Task: estimate the r2SCAN with half a core hole result for an O atom (neighbours Ga at 1.91 Å (which has 4 O), Ga at 1.93 Å (5 O), In at 2.05 Å (5 O); 1.44 Å from the defect) at an O vacancy (charge +2; the missing O was bonded to 1 In and 2 Ga; nearest metals Ga at 1.7 Å, Ga at 2.0 Å, In at 2.5 Å, Ga at 3.0 Å and Ga at 3.0 Å) in amorphous In-Ga-O with In:Ga = 1:2 (remark: such values missed their lab check; a learned potential made the glass).
Answer: O K-edge XANES onset shift (same atom, with defect minus without) 0.52 eV and centre-of-gravity shift of the O K-edge absorption spectrum with respect to the same atom in the defect-free cell -0.04 eV

Q: What does HSE06 ΔSCF on r2SCAN+rVV10 geometries give for a surface Ga atom (bonded to 3 As, and to C of the adsorbate; 0.3 Å below the adsorbate-free surface's top heavy atom) beside intact adsorbed AlMe3 on clean GaAs(110) surface (coverage 0.74 per nm²) (remark: its lab check passed, but had no case like this)?
A: The EB(Ga 2p3/2) − EB(substrate Ga 2p3/2) is -0.37 eV.

Q: What does PBEsol + Landauer transport give for O impurity at the fcc Ir Σ9 (114)[1-10] symmetric tilt GB (substituting for Ir, 0.8 solute atoms per nm²) (remark: the same calculation in r2SCAN missed its lab check on pure metals' clean boundaries; a lower structure may exist; may not be converged)?
A: The solute-induced increase in specific grain boundary resistance is 0.024 fΩ m², the resistance–area product (RA) is 0.568 fΩ m², the mean electron reflectivity is 53.9 % and the conductance per area from the Landauer formula is 0.9498 ×10¹⁵ S/m².

Q: What does r²SCAN give for C on O's site next to Sc on Hf's site in HfO2 [Pca21] (charge +3, at a 3-fold site of O, C1 symmetry, atom: the defect's C, with 2 O, 1 Hf and 1 Sc as neighbours)?
A: The highest single-atom vibrational wavenumber with all other atoms frozen is 1095 cm⁻¹, the second-highest vibrational wavenumber from the single-atom partial Hessian (all other atoms frozen) is 958 cm⁻¹ and the Einstein-oscillator wavenumber ν̃_E for one atom vibrating along its axis of smallest force constant in an otherwise rigid lattice is 561 cm⁻¹.

Task: estimate the CCSD(T)//ωB97X-D3(BJ) result for the gas-phase dissociative electron attachment e⁻ + AcOnBu → nBu + OAc⁻ (parent molecule: butyl acetate) (remark: not checked against measurements).
Answer: thermochemical threshold at 0 K 0.60 eV

Q: What does rev-vdW-DF2 give for SiH2I2/IrSi(011) (b < a < c setting, Si-terminated) with 8.9 Cl/nm² preadsorbed (1.57 nm² cell) (remark: this method missed its lab check on clean surfaces; it may split as it lands; an adsorbed state may be short-lived; it binds differently on the clean surface)?
A: The shift in adsorption energy vs. the clean surface (positive if weaker) is 0.32 eV.

Task: estimate the ωB97X-D3(BJ) result for gaseous SiHF2N(CH3)2.
Answer: total dipole moment 2.66 D

Task: estimate the r²SCAN result for Rh diffusion via vacancies in ZrN [Fm-3m] (on Zr's site, paired with a vacancy of Zr) (remark: not checked against measurements).
Answer: binding energy of the solute–vacancy pair (positive values mean binding) -0.07 eV

Task: estimate the transition-state theory with Eckart tunneling on r2SCAN-D4//ωB97X-D3(BJ) result for the gas-phase silylation reaction Mo(N(CH3)2)4 + Si2H6 → Mo(N(CH3)2)3(SiH3) + SiH3N(CH3)2 (remark: not checked against measurements; needs a change of spin, so may be far slower; another path may be far faster).
Answer: log10(k∞/cm³ molecule⁻¹ s⁻¹) at 100 °C on the singlet surface -25.5, log10(k∞/cm³ molecule⁻¹ s⁻¹) at 200 °C on the singlet surface -23.4, log10(k∞/cm³ molecule⁻¹ s⁻¹) at 300 °C on the singlet surface -22.0 and log10(k∞/cm³ molecule⁻¹ s⁻¹) at 400 °C on the singlet surface -21.0

Q: What does r2SCAN on HSE06 geometries give for an interstitial Mo atom in corundum (Al2O3) (charge +1, spin 1/2, about Ci symmetry, nucleus: Al with 6 O at 1.83 to 2.00 Å, 2.85 Å from the atom with the most spin, mean of 2 alike) (remark: the isotropic part lacks core polarization)?
A: The ²⁷Al isotropic hyperfine coupling constant is 4.88 MHz and the ²⁷Al anisotropic hyperfine constant b (A∥ = a + 2b) is 0.53 MHz.

Q: What does HSE give for Cu at the La position in hexagonal La2O3 [P-3m1] (net spin 1 μB at charge -1 and 0 μB at charge -2) (remark: it has rearranged away from the named sites)?
A: The transition level ε(−/2−) measured from the VBM is 2.48 eV and the transition level ε(−/2−) measured down from the CBM is 2.76 eV.

Task: estimate the PBEsol on rescaled r2SCAN geometries result for a freestanding [2-1-10]-oriented nanowire, 0.49 nm in diameter, of Pt2Al3 [P-3m1] (5 atoms per repeat, as Al3Pt2) (remark: this method missed its lab check on elements' work functions; partly reconstructed from the ideal cut).
Answer: work function 4.05 eV